Simulation summary

Formula	Space group	Case	measured	Functional	Work function [eV]
B2 InTe (111) surface	-	outermost layer a half-occupied layer of Te, subsurface In	-	r2SCAN+rVV10	4.92
Ti3MoC4 (01-18) surface	R-3m	outermost layer Ti3MoC4, subsurface Ti3MoC4	-	r2SCAN meta-GGA	4.01
β-WSi2 (10-10) surface	-	outermost layer a half-occupied layer of Si, subsurface Si	WSi2 (I4/mmm): work function 4.62 eV	r2SCAN meta-GGA	4.56
anti-Th3P4-type Tb4Bi3 (110) surface	-	outermost layer a half-occupied layer of Bi, subsurface Tb	-	r2SCAN+rVV10	3.56
La2CuAuAl6 (100) surface	P4mm	outermost layer LaAuAl3, subsurface LaCuAl3	-	r2SCAN meta-GGA	4.01
YPtGe (100) surface	Pnma	outermost layer a half-occupied layer of Y, subsurface Ge	-	r2SCAN meta-GGA	3.52
PrAlGe (112) surface	I41md	outermost layer Al, subsurface Pr	-	r2SCAN meta-GGA	3.91
Ba2FeNi2N2	Cmce	(010) surface, ending in Ba over NiN	-	r2SCAN meta-GGA	1.55
Sr4Zn3Al	Pmm2	(001) surface, ending in Sr over Zn and Al	-	r2SCAN meta-GGA	2.23
RuRhZnSn (100) surface	F-43m	outermost layer a half-occupied layer of ZnSn, subsurface RuRh	-	r2SCAN meta-GGA	4.42
Mn3Co	I4/mmm	(101) surface, ending in Mn over Mn, Mn and Co	-	r2SCAN meta-GGA	3.85
Ag3PdF8 (01-12) surface	R-3m	outermost layer F, subsurface 2 Ag	-	r2SCAN meta-GGA	6.51